Simulation summary

(100)-oriented Co3Ge4 surface (C2/m, monoclinic), top layer a half-occupied layer of Co, then Ge; r2SCAN meta-GGA; surface energy σ 1.64 J/m²